formula & symmetry & functional & remark & result \\
\hline
Cu$_2$ScBaSi$_2$ & P-3m1 & MACE-MPA-0 (machine-learned potential) & - & mean atomic volume 21 Å3/atom \\
ZnKRbO$_2$ & I4mm & r²SCAN+D3(BJ) & doubtful: it includes the strain energy of another functional's geometry & formation energy per atom -1.4 eV per atom \\